Simulation summary

HSE06 run on MgZnSeS (space group I41md, tetragonal) finished: calculated energy band gap = 1.52 eV
HSE12s run on BaVN3 (space group Cmcm, orthorhombic) (remark: doubtful) finished: calculated energy band gap = 0.47 eV